Computed values

zinc-blende InP (space group F-43m), interstitial Ni | r2SCAN+rVV10 with HSE06 band edges (remark: a lower state may be missing) | q$_{max}$ (stable charge states) 1 e | lowest stable charge state q 0.00 e
diamond-cubic germanium (space group Fd-3m, #227), substitutional Cd dopant | HSE06 (remark: a further charge may be stable; this method missed its lab check) | q$_{max}$ (stable charge states) 0.00 e